{"compound": "gas-phase dissociative ionization e⁻ + AsH(iPr) → AsH⁺ + iPr + 2 e⁻", "method": "B2GP-PLYP-D3(BJ)//ωB97X-D3(BJ)", "remark": "not checked against measurements", "thermochemical threshold E_th(0 K) [eV]": 11.75}